First-principles data

[PBEsol on HSE06 geometries] wurtzite AlN (P63mc), Be on Al's site next to Sc on Al's site, charge +1, spin 1, about C1 symmetry (remark: not a gapped ground state in this method): sum of Al atomic spin populations = 0.05 electrons, sum of Be atomic spin populations = 0.01 electrons, sum of N atomic spin populations = 1.90 electrons, sum of Sc atomic spin populations = 0.05 electrons